First-principles data

Calculations on the aqueous conversion of [Pb(HPO4)(H2O)3] (distorted pyramidal, with the ion at the apex, singlet, ligand bound by 1 phosphoryl O, protonated at phosphoryl O) to [Pb(HPO4)(H2O)2] (trigonal pyramidal, singlet, ligand bound by 1 phosphoryl O, protonated at phosphoryl O) (balanced by liquid water; ligand, in any protonation state: phosphate) with r2SCAN-D4/SMD//B3LYP-D4 with no outer waters (remark: not checked against measurements) yield a standard Gibbs energy difference (products − reactants) at 25 °C of -2.8 kJ/mol.
Calculations on wurtzite ZnO containing 25 at.% cadmium relative to total cations ((0001) film, in-plane biaxial strain +1%, a single quasi-random Zn36Cd12O48 configuration) with r²SCAN (remark: not checked against measurements) yield an ε_⊥(0) relative to c at fixed strain of 9.89 and a static relative permittivity ε_r along c at constant strain of 10.94.
With HSE06 on r2SCAN geometries, we obtain for an In atom (neighbours O at 2.14, 2.14, 2.16, 2.18 and 2.24 Å; nearest metal Zn at 3.08 Å; 2.29 Å from the defect) at an O vacancy (charge +1; the missing O was bonded to 2 In, 1 Ga and 1 Zn; nearest metals Ga at 1.9 Å, Zn at 2.0 Å, In at 2.2 Å, In at 2.3 Å and Ga at 3.7 Å) in InGaZnO4 quenched into the amorphous state at 270 K ps⁻¹ (remark: a learned potential made the glass; it may ionize in a larger cell; this form is never the stable one in HSE06) a s-projected atomic spin population (PAW sphere) of 0.034 electrons, a p-electron spin moment of the atom within its PAW sphere of 0.009 electrons and a d-projected spin population within the atomic PAW sphere of 0.003 electrons.
Calculations on an O atom (bonded to Mo, and to Hf of the surface) of intact adsorbed MoO2Cl2 on fluorinated monoclinic HfO2(001), with 7.6 bridging F per nm² (coverage 0.95 per nm²) with r2SCAN+rVV10 (remark: one of several forms of this termination; the surface is metastable, as it has a lower form; partly dissociated, with a bond stretched by over 18%) yield a bond distance R(O–Mo) of 1.76 angstrom, an adsorbate–surface O–Hf bond length of 2.21 angstrom and a vertical position with respect to the top non-H surface atom prior to adsorption of 0.9 angstrom.
Calculations on SiMe4 adsorbed on amorphous SiO2 with 4.1 Si-CH3 per nm² (0.69 intact molecules per nm²) with r2SCAN+rVV10 in VASP (remark: not checked against measurements; one small patch, and a learned potential made the glass) yield an adsorption energy (negative if bound) of -0.37 eV.
Calculations on the gas-phase reaction Si(CH3)3(N(CH3)2) + Si(O)(OSiH3)3 → Si(CH2)(CH3)2(N(CH3)2) + Si(OH)(OSiH3)3 (second reactant: a molecular model of a non-bridging oxygen, which is an Si-O radical; surface modeled: silica) with transition-state theory with Eckart tunneling on PW6B95-D3(BJ)//ωB97X-D3(BJ) (remark: not checked against measurements; overstated, as the saddle lies below the reactants) yield a log10 k at 100 °C (high-pressure limit, k in cm³ molecule⁻¹ s⁻¹) of -13.6, a log10 k at 200 °C (high-pressure limit, k in cm³ molecule⁻¹ s⁻¹) of -14.5, a log10 k at 300 °C (high-pressure limit, k in cm³ molecule⁻¹ s⁻¹) of -15.0 and a log10 k at 400 °C (high-pressure limit, k in cm³ molecule⁻¹ s⁻¹) of -15.4.
Calculations on CH3CHC(O)CHCHC* on Rh(211) with RPBE//rev-vdW-DF2 (remark: the same calculation in rev-vdW-DF2 missed its lab check) yield a formation energy w.r.t. CH4(g) + H2O(g) + H2(g) of 7.54 eV.
Calculations on gaseous MoF5 (name: molybdenum pentafluoride) with PBE0-D3(BJ)//ωB97X-D3(BJ) (remark: not checked against measurements) yield a vertical ionization energy of 10.45 eV, an ionization energy (adiabatic) of 10.07 eV, an EA (vertical) of 2.55 eV, an electron affinity (adiabatic) of 3.17 eV and a vertical detachment energy (VDE) of the anion of 3.78 eV.
Calculations on the Y + Nb system (two neutral atoms in free space) (different orbitals for different spins, lowest state found) with scalar-relativistic r2SCAN (remark: the basis may hold a barely bound electron too tightly; spin-contaminated, so the true ground state's may differ) yield a net number of unpaired electrons at 0.35 Å of 0.00.
Calculations on the reaction [C4H7O]* + Ru(chd)(CO)3 → [C4H7O]Ru(chd)(CO)2* + CO (Ru(chd)(CO)3 = tricarbonyl(1,3-cyclohexadiene)ruthenium) at a full inhibitor layer of butanal (bound by butanal → C4H7O* + ½ H2; 3.8 per nm²), less one molecule per cell, on clean Ru(0001) (1.57 nm² supercell) with r2SCAN+rVV10 (remark: not checked against measurements; the top may be a constrained point on the way into the layer) yield a transition-state energy relative to the separated reactants of -0.09 eV.
With LDA, we obtain for wurtzite Al0.67Sc0.33N with Y on 8.33% of the cation sites (stress-free, one quasi-random Al28Sc16Y4N48 cell, single domain) (remark: not checked against measurements) a piezoelectric constant e33 of 2.93 C/m², a piezoelectric constant e31 of -0.81 C/m², a piezoelectric constant e15 of -0.29 C/m² and a piezoelectric modulus e31,f of a laterally clamped film of -3.14 C/m².
Calculations on the gas-phase reaction P(OH)3 → P(OH)2 + OH with PBE0-D3(BJ) yield a P-L bond length in the reactant (L = leaving ligand, bound through O) of 1.645 angstrom, a total Wiberg-Mayer bond order to the dissociating ligand of 0.82, a relaxed force constant of the cleaved bond, before cleavage of 402 N/m, a q_Bader(LG), reactant (LG = leaving group) of -0.77 e and a D_e (frozen fragment geometries) of 439 kJ/mol.
Calculations on the reaction CH3CH(CH3)NC(CH3)NC(CH2)CH3* → CH3CH(CH3)NC(CH3)NC(CH2)CH2* + H* on Cu(111) with r2SCAN+rVV10//rev-vdW-DF2 (remark: not checked against measurements) yield a reaction energy at infinite separation of the adsorbed species of 0.13 eV.
With transition-state theory on optB88-vdW//r2SCAN+rVV10, we obtain for the reaction MoOF4 → MoOF3* + F* at a full inhibitor layer of (dimethylamino)trimethylsilane (bound by SiMe3(NMe2) + H* → SiC3H9* + C2H7N; 2.7 per nm²), less one molecule per cell, on amorphous Al2O3 with 7.2 OH/nm² (1.11 nm² supercell, gas pressure 10 Pa) (remark: not checked against measurements; no saddle was found; one patch of a glass that a learned potential made; the product can fall back, so it assumes a further step that takes 1 s; the products lie above the transition state; the slab has a lower form; with estimated vibrations) a log10 of the site-normalized net reaction rate in s⁻¹ at 250 °C, with competing channels neglected of -6.0, a log10 of the site-normalized net reaction rate in s⁻¹ at 400 °C, with competing channels neglected of -7.3 and a log10 of the site-normalized net reaction rate in s⁻¹ at 550 °C, with competing channels neglected of -8.5.
With HSE06, we obtain for monoclinic P21/c Hf0.5Zr0.5O2 with 6.25% cation-site Sr doping and 3.12% of O sites vacant for charge compensation (cell and ions relaxed to zero stress, single Hf15Zr15Sr2O62 SQS cell) a mean static k value at fixed strain of 18.4, an ε_min^S (static, smallest principal value) of 15.9, a second-largest principal static permittivity at constant strain of 19.4 and a largest principal low-frequency dielectric constant, clamped (fixed strain) of 20.0.
With r²SCAN, we obtain for Ag diffusion by exchange with a vacancy in TiAlN2 (space group I4_1/amd) (ordered compound, not a random alloy, X_N–V_N pair (X = migrating atom)) (remark: not checked against measurements; activation energies built on it missed their lab check) an in-plane migration barrier, (001) plane of 3.70 eV, an upper bound on the 3D migration barrier of 4.06 eV and an energy of the highest solute–vacancy exchange transition state above the lowest-energy solute–vacancy pair of 1.81 eV.
With transition-state theory on HSE06-D3(BJ)//r2SCAN+rVV10, we obtain for the reaction N-[C4H8O]* + HfI4 → N-HfI3* + [C4H8O]I* at a full inhibitor layer of butanal (bound by butanal → C4H8O*; 0.9 per nm²) on a-Si3N4 with an areal density of 4.3 per nm² for NH2 and 4.3 per nm² for NH (1.16 nm² supercell, gas pressure 10 Pa) (remark: not checked against measurements; an unconfirmed saddle; its edge-sharing tetrahedra may be unusually reactive; one patch of a glass that a learned potential made; the slab has a lower form; with estimated vibrations) a log10 of the rate constant from the adsorbed state in s⁻¹ at 250 °C of 0.5.
With rev-vdW-DF2, we obtain for HCO(ads) → CO(ads) + H(ads) on Si-terminated CoSi2(111) (remark: not checked against measurements) a reaction energy at infinite separation of the adsorbed species of -0.56 eV.
With HSE06, we obtain for a vacancy–vacancy defect pair (V(O)–V(O)) in cubic yttrium sesquioxide (space group Ia-3) (charge -1, spin 1/2, about C2 symmetry, nucleus: Y with 6 O at 2.24 to 2.38 Å, 3.95 Å from the atom with the most spin, mean of 2 alike) (remark: hardly checked against measurements for such a metal; the orbital term is left out, and may be large; the isotropic part lacks core polarization) a smallest-magnitude principal value of the ⁸⁹Y hyperfine tensor of -1.86 MHz, an intermediate-magnitude principal component of A(⁸⁹Y) of -2.44 MHz and a ⁸⁹Y hyperfine A-tensor eigenvalue of largest magnitude of -5.46 MHz.
With r²SCAN, we obtain for non-defect O atom near the interface of a-InGaZnO4 with an a-SiO2 overlayer (6.3 Å into the amorphous InGaZnO4 from interface 2, total charge +1, reaction: O-H → H on another O, sought towards the channel's middle) (remark: one path at one site in one model; the end is hardly a minimum; not checked against measurements) an activation energy of the reverse reaction of 0.03 eV and a reaction energy, ΔE of 0.09 eV.
Calculations on the gas-phase dissociative ionization e⁻ + SiEt(OMe)2 → SiEt(OMe)⁺ + OCH3 + 2 e⁻ with PBE0-D3(BJ)//ωB97X-D3(BJ) (remark: not checked against measurements) yield a thermochemical threshold at 0 K of 10.89 eV.
Calculations on a Ga atom (bonded to 4 O at 1.80 to 1.88 Å) (the lower in coupling of 2 such) in In-Ga-Zn oxide (amorphous, 10:1:1 metal atomic ratio) (quenched sample no. 4, free of defects) with r²SCAN (remark: such values missed their lab check; a learned potential made the glass) yield a ⁷¹Ga QCC (C_Q) of -13.9 MHz and an EFG tensor asymmetry of 0.83.
Calculations on the gas-phase ligand exchange Ti(N(CH3)2)3Cp + BH3 → TiH(N(CH3)2)2Cp + BH2N(CH3)2 with ωB97M-V//ωB97X-D3(BJ) (remark: not checked against measurements) yield a ΔH_rxn at 298 K of -99.2 kJ/mol, a Gibbs free energy of the products relative to the reactants at 100 °C and 1 bar of -104.6 kJ/mol, a Gibbs free energy of the products relative to the reactants at 200 °C and 1 bar of -106.5 kJ/mol, a Gibbs free energy of the products relative to the reactants at 300 °C and 1 bar of -108.3 kJ/mol and a Gibbs free energy of the products relative to the reactants at 400 °C and 1 bar of -110.3 kJ/mol.
Calculations on the MoOCl2–MoSi2(110) adsorption system (tetragonal substrate, molybdenum/silicon surface termination) with RPBE//rev-vdW-DF2 (remark: the same calculation in rev-vdW-DF2 missed its lab check on binding energies) yield a harmonic ΔG_ads at 200 °C, 10 Pa of -1.17 eV, a harmonic ΔG_ads at 300 °C, 10 Pa of -0.85 eV and a harmonic ΔG_ads at 400 °C, 10 Pa of -0.54 eV.